First-principles data

compound  space group  system  lab value  functional  result
Ba2Mg4InGa3  P-4m2  -  -  MGGAC  electronic density of states near the Fermi level (within about 0.4 eV) 0.584 states/eV per atom
L21 TaNi$_{2}$Ga  -  -  -  HSE06 hybrid DFT  electronic density of states near the Fermi level (within about 0.2 eV) 0.344 states/eV per atom; mean Fermi speed 5.439 10⁵ m/s
In$_{6}$AlSb$_{7}$  I$\bar{4}$m2, tetragonal  neutral point defect V$_\text{Sb}$ (site 1 of 4), 28-site supercell  -  AM05  theoretical HOMO-LUMO gap 0.000 eV
In4AlN5  Cm  (010) surface, 5.1 Å film  -  HSE06 hybrid DFT  electron affinity χ 4.19 eV
W$_{4}$Ir$_{5}$Zn  P4/mmm, tetragonal  -  -  MACE-MPA-0 (machine-learned potential)  minimum optical phonon frequency ω$_{min}$ at the Γ point (imaginary modes negative) 46.71 cm^-1
tetragonal BiOCl  P4/nmm  -  band gap = 3.44 eV  HSE06@PBE  theoretical largest spacing between adjacent energy levels near the Fermi level 3.555 eV; theoretical HOMO-LUMO gap 3.555 eV
Mg$_{3}$Ag$_{7}$Ga$_{2}$  I4/mmm, tetragonal  neutral point defect V$_\text{Ga}$, 24-site supercell  -  r2SCAN meta-GGA  electronic density of states near the Fermi level (within about 0.4 eV) 0.273 states/eV per atom
Hf$_{3}$Ni$_{4}$Si$_{4}$  Immm, orthorhombic  point defect Zr$_\text{Hf}$ (6-fold site), 1/9 substitution  -  PET-OMat-S (machine-learned potential)  substitutional energy -0.31 eV